With TPSSh, we obtain for Pb1 Se1 Sn1 Te1 (space group I-4m2, tetragonal) (remark: doubtful: it includes the strain energy of another functional's geometry) a ΔH_mix relative to Pb₂SeTe (I41/amd) and Sn₂SeTe (I41/amd) of 5.760 meV atom⁻¹.